| Formula | Space group | Theory | Remark | Relative energy vs. P3̄m1 ordering [meV/atom] |
|---|---|---|---|---|
| MgZnO2 | P3m1 | rigid-ion Morse (force field) | - | -0.158 |
| Mg2ZnO3 | P-6m2 | rigid-ion Morse (force field) | - | 0.841 |
| Cu2InAlO4 | P-31m | PBE+D3 | doubtful: it includes the strain energy of another functional's geometry | -52.44 |
| Cu₂InScO₄ | P312 | DFT-r2SCAN | doubtful: it includes the strain energy of another functional's geometry | 16.56 |
| LiSbTe₂ | C2 | DFT-PBEsol | - | 21.53 |
| HfNbAlC | P6₃mc | DFT-r2SCAN | doubtful | -21.41 |
| Zr₂CN | R3̄m | PW91 | doubtful: it includes the strain energy of another functional's geometry | -28.08 |
| YInN₂ | R3̄m | DFT-HSE06 | doubtful: it includes the strain energy of another functional's geometry | -18.28 |